DFT results

Crystal & Symmetry & System & Method & Remark & Isotropic hfcc a(³¹P) [MHz] & Axial hyperfine parameter b of phosphorus-31 (with A∥ = a + 2b) [MHz] \\
\hline
zinc-blende indium monophosphide & #216 & vacancy–S defect pair (V(P)–S(P)), charge +1, spin 1/2, about C1 symmetry, nucleus: P with 4 In at 2.55 to 2.57 Å, 2.57 Å from the atom with the most spin & r2SCAN on HSE06 geometries & this charge is never the stable one; the isotropic part lacks core polarization & 122 & 18.0 \\